Computed values

## amorphous SnO2, reaction Sn-O + H2O → Sn-OH + H-O of one molecule with one Sn-O bond, at one 2.05 Å bond picked as typical, with the attacked Sn bonded to 6 O, and the leaving O to 3 Sn at angles of 102° and 130° to the bond, at the transition state
r2SCAN+rVV10 results
remark: a learned potential made the glass; other bonds change too; the attacked bond doesn't fully break
net Bader charge of the tin atom under attack: 2.54 e
net Bader charge on the departing O: -1.33 e
partial charge (Bader) on the molecule's O: -1.32 e
QTAIM charge of the transferred H atom: 0.67 e